First-principles data

| Compound | Case | Theory | Remark | Solution energy (taking up rock-salt CaO and giving off wurtzite ZnO) [eV per Ca] |
|---|---|---|---|---|
| free-standing wz-ZnO(0001) (bulk space group P6_3mc, thickness of 7 cation layers) | 2×2 lateral cell, 2 adsorbed OH⁻ on the positive polar face and 2 H⁺ on the negative one, 1 Ca on Zn sites per 36 Å² in the central layers of the film | r2SCAN on r2SCAN+rVV10 geometries | not checked against measurements | 0.760 |